Calculated properties

Mg3H4O (P3m1), (11-20) surface
functional: r²SCAN
surface energy: 1.0 J/m2

Bi8SiF6(001) surface (I4mm, No. 107)
functional: r²SCAN
remark: perhaps lowered by a distortion
surface energy: 0.1 J/m2

Tl3AsS3(10-11) surface (R3m, No. 160)
functional: r2SCAN+rVV10
surface energy: 0.3 J/m2

Ta3Re(010) surface (Immm, No. 71)
functional: r²SCAN
surface energy: 2.9 J/m2